Crystal	Space group	Theory	Result	experiment
3C-SiC	F-43m	HSE	computed VBM–CBM gap 2.23 eV	band gap 2.2 eV (β (cubic, diamond-type))
AgIn	P4/mmm	PET-OMat-S (machine-learned potential)	average volume per atom 21.0 Å^3/atom	-